r2SCAN meta-GGA run on Sr2Eu(AsO4)2 (R-3m, No. 166) finished: EFG tensor eigenvalue V_zz for Sr = -7.91 ×10²¹ V/m², Sr quadrupolar asymmetry parameter η_Q = 0.00, absolute value of the nuclear quadrupole coupling constant of strontium = 58.3 MHz, frequency of the uppermost Sr NQR line = 9.72 MHz, EFG tensor eigenvalue V_zz for Eu = -25.1 ×10²¹ V/m², Eu quadrupolar asymmetry parameter η_Q = 0.00
r2SCAN+rVV10 run on Li3TlPa2Se6 (C2/m, No. 12) finished: EFG tensor eigenvalue V_zz for Tl = 6.32 ×10²¹ V/m², Tl quadrupolar asymmetry parameter η_Q = 0.94